Simulation summary

Q: What does LDA give for PbSiGe$_{6}$ (I$\bar{4}$, tetragonal) (remark: doubtful: it includes the strain energy of another functional's geometry)?
A: The energy of mixing from PbGe3 and SiGe3 in the I-42d structure is 20.55 meV/atom.